{"formula": "RhCu2Ga", "sg": "P4/mmm", "xc": "DFT (PBEsol)", "remark": "without LO-TO splitting", "maximum zone-center phonon frequency (no LO-TO splitting) [cm⁻¹]": 250}
{"formula": "manganese metastannate (MnSnO3)", "sg": "R-3", "case": "in the unit cell of MgSnO3", "xc": "DFT (PBEsol)", "remark": "without LO-TO splitting", "maximum zone-center phonon frequency (no LO-TO splitting) [cm⁻¹]": 606}
{"formula": "GeC", "sg": "R-3m", "case": "-1% biaxial strain in the (0001) plane", "xc": "DFT (PBEsol)", "remark": "without LO-TO splitting", "maximum zone-center phonon frequency (no LO-TO splitting) [cm⁻¹]": 961}
{"formula": "ZrRuN", "sg": "P4/nmm", "xc": "optB88-vdW", "remark": "without LO-TO splitting", "maximum zone-center phonon frequency (no LO-TO splitting) [cm⁻¹]": 601}
{"formula": "CaTiPt2Sn", "sg": "I-4m2", "xc": "PET-OMat-S (machine-learned potential)", "remark": "without LO-TO splitting", "maximum zone-center phonon frequency (no LO-TO splitting) [cm⁻¹]": 225}
{"formula": "NiPdAg2O4", "sg": "P2/m", "case": "(001) biaxial strain, ε = -1%", "xc": "r2SCAN meta-GGA", "remark": "without LO-TO splitting", "maximum zone-center phonon frequency (no LO-TO splitting) [cm⁻¹]": 645}
{"formula": "LaInSe2", "sg": "R-3m", "xc": "PET-OMat-S (machine-learned potential)", "remark": "without LO-TO splitting", "maximum zone-center phonon frequency (no LO-TO splitting) [cm⁻¹]": 149}
{"formula": "Li2CdSiSe2Te2", "sg": "Fmm2", "xc": "DFT-LDA", "remark": "without LO-TO splitting", "maximum zone-center phonon frequency (no LO-TO splitting) [cm⁻¹]": 409}
{"formula": "MgZn5S3Se3", "sg": "P3m1", "case": "(0001) biaxial strain, ε = +2.4%", "xc": "r2SCAN meta-GGA", "remark": "without LO-TO splitting", "maximum zone-center phonon frequency (no LO-TO splitting) [cm⁻¹]": 352}
{"formula": "ordered Mg0.4Zn0.6S0.8Te0.2", "sg": "R3m", "xc": "r2SCAN meta-GGA", "remark": "without LO-TO splitting", "maximum zone-center phonon frequency (no LO-TO splitting) [cm⁻¹]": 401}
{"formula": "MgLaCu2Al", "sg": "I-4m2", "xc": "HSEsol", "remark": "without LO-TO splitting", "maximum zone-center phonon frequency (no LO-TO splitting) [cm⁻¹]": 292}
{"formula": "CdIn2SnO6", "sg": "R3", "xc": "SevenNet-0 (machine-learned potential)", "remark": "without LO-TO splitting", "maximum zone-center phonon frequency (no LO-TO splitting) [cm⁻¹]": 562}
{"formula": "Ti2WNi", "sg": "Fm-3m", "case": "+1.5% uniaxial strain along [001], other dimensions held", "xc": "DFT (PBEsol)", "remark": "without LO-TO splitting", "maximum zone-center phonon frequency (no LO-TO splitting) [cm⁻¹]": 278}
{"formula": "Ca4AuCu", "sg": "I422", "case": "(001) biaxial strain, ε = -2%", "xc": "DFT (PBEsol)", "remark": "without LO-TO splitting", "maximum zone-center phonon frequency (no LO-TO splitting) [cm⁻¹]": 205}
{"formula": "Ba2CN2Br2", "sg": "C2/m", "xc": "DFT (PBEsol)", "remark": "without LO-TO splitting", "maximum zone-center phonon frequency (no LO-TO splitting) [cm⁻¹]": 1987}
{"formula": "ordered Mg0.5Cd0.25Zn0.25Te", "sg": "Pmm2", "case": "[010]–[100] shear strain: +1.12%", "xc": "r2SCAN meta-GGA", "remark": "without LO-TO splitting", "maximum zone-center phonon frequency (no LO-TO splitting) [cm⁻¹]": 264}
{"formula": "AlNbO4", "sg": "I-4m2", "case": "started as I-4m2", "xc": "DFT (PBEsol)", "remark": "without LO-TO splitting", "maximum zone-center phonon frequency (no LO-TO splitting) [cm⁻¹]": 695}
{"formula": "ReFeCo", "sg": "P3m1", "xc": "r2SCAN meta-GGA", "remark": "doubtful; without LO-TO splitting", "maximum zone-center phonon frequency (no LO-TO splitting) [cm⁻¹]": 273}
{"formula": "ordered Cd0.8Zn0.2Se0.4Te0.6", "sg": "R3m", "case": "in the unit cell of Hg4ZnSe2Te3", "xc": "PET-OMat-S (machine-learned potential)", "remark": "without LO-TO splitting", "maximum zone-center phonon frequency (no LO-TO splitting) [cm⁻¹]": 179}
{"formula": "wurtzite MgSe", "sg": "P63mc", "case": "-4.5% biaxial strain in the (10-10) plane, other dimensions held", "xc": "BLYP", "remark": "without LO-TO splitting", "maximum zone-center phonon frequency (no LO-TO splitting) [cm⁻¹]": 312}
{"formula": "ordered ZnGa0.5Al1.5O4", "sg": "R-3m", "case": "(0001) biaxial strain, ε = +1.2%", "xc": "DFT (PBEsol)", "remark": "without LO-TO splitting", "maximum zone-center phonon frequency (no LO-TO splitting) [cm⁻¹]": 716}
{"formula": "TiRhAl2", "sg": "P-6m2", "case": "in the unit cell of TiAgAl2", "xc": "BEEF-vdW", "remark": "without LO-TO splitting", "maximum zone-center phonon frequency (no LO-TO splitting) [cm⁻¹]": 265}
{"formula": "MgTiAuZn", "sg": "F-43m", "case": "in the unit cell of MgZrAuZn", "xc": "PET-OMat-S (machine-learned potential)", "remark": "without LO-TO splitting", "maximum zone-center phonon frequency (no LO-TO splitting) [cm⁻¹]": 219}
{"formula": "Zr2InAs", "sg": "R3m", "xc": "r2SCAN meta-GGA", "remark": "without LO-TO splitting", "maximum zone-center phonon frequency (no LO-TO splitting) [cm⁻¹]": 270}
{"formula": "W2P3", "sg": "P63/mmc", "xc": "optPBE-vdW", "remark": "without LO-TO splitting", "maximum zone-center phonon frequency (no LO-TO splitting) [cm⁻¹]": 380}
{"formula": "TiNb2Mn3", "sg": "P4/mmm", "case": "+1% uniaxial strain along [100]", "xc": "r2SCAN meta-GGA", "remark": "without LO-TO splitting", "maximum zone-center phonon frequency (no LO-TO splitting) [cm⁻¹]": 306}
{"formula": "In3AlNAs3", "sg": "Cm", "xc": "r2SCAN meta-GGA", "remark": "without LO-TO splitting", "maximum zone-center phonon frequency (no LO-TO splitting) [cm⁻¹]": 606}
{"formula": "CdHgSe2", "sg": "P3m1", "xc": "r2SCAN meta-GGA", "remark": "without LO-TO splitting", "maximum zone-center phonon frequency (no LO-TO splitting) [cm⁻¹]": 185}
{"formula": "YScOSe2", "sg": "P4/nmm", "xc": "HSE06 hybrid DFT", "remark": "without LO-TO splitting", "maximum zone-center phonon frequency (no LO-TO splitting) [cm⁻¹]": 534}
{"formula": "CsGaAsH", "sg": "P3m1", "xc": "PET-OMat-S (machine-learned potential)", "remark": "without LO-TO splitting", "maximum zone-center phonon frequency (no LO-TO splitting) [cm⁻¹]": 1533}
{"formula": "Tl2Pb2S3", "sg": "C2/m", "case": "(001) biaxial strain, ε = -1%", "xc": "rVV10", "remark": "without LO-TO splitting", "maximum zone-center phonon frequency (no LO-TO splitting) [cm⁻¹]": 237}
{"formula": "ZnPt2In", "sg": "Pmm2", "case": "(010) biaxial strain, ε = -0.5%", "xc": "r2SCAN meta-GGA", "remark": "without LO-TO splitting", "maximum zone-center phonon frequency (no LO-TO splitting) [cm⁻¹]": 191}